{"compound": "trigonal Na₂TeF₆", "space_group": "P3̄1c", "method": "PET-MAD-S 1.6+D3(BJ) (machine-learned potential)", "polycrystalline shear modulus in the Voigt-Reuss-Hill approximation [GPa]": 15.62, "Hill-averaged Young's modulus [GPa]": 40.55, "highest Γ-point phonon frequency of the simulation cell [cm^-1]": 538.6, "configurational energy (P312 ordering taken as zero) [meV atom⁻¹]": -3.045, "VRH Poisson's ratio": 0.298, "longitudinal wave velocity of the polycrystalline aggregate [km/s]": 3.864}
{"compound": "orthorhombic AlInPSb", "space_group": "Pmc2₁", "method": "r²SCAN", "lattice constant a [angstrom]": 4.190, "lattice parameter b [angstrom]": 7.370, "lattice parameter c [angstrom]": 7.029, "crystal density [g/cm^3]": 4.506, "average distance from each atom to its closest neighbor [angstrom]": 2.524}
{"compound": "monoclinic HgCd₂S₂Te", "space_group": "Cm", "method": "r²SCAN", "directionally averaged hole effective mass (harmonic mean) [m₀]": 0.169, "polycrystalline shear modulus in the Voigt-Reuss-Hill approximation [GPa]": 15.36, "Hill-averaged Young's modulus [GPa]": 41.96, "VRH Poisson's ratio": 0.365, "longitudinal wave velocity of the polycrystalline aggregate [km/s]": 3.485}
{"compound": "hexagonal TiHfAsB", "space_group": "P6₃mc", "system": "using the HfTiAsP cell parameters", "method": "GGA-PBEsol", "D(E) averaged from about 0.2 eV below to about 0.2 eV above E_F [states/eV per atom]": 0.407, "polycrystalline shear modulus in the Voigt-Reuss-Hill approximation [GPa]": 68.83, "Hill-averaged Young's modulus [GPa]": 166.0, "elastic tensor component C11 [GPa]": 154.4, "elastic tensor component C12 [GPa]": 41.66, "elastic tensor component C13 [GPa]": 67.81}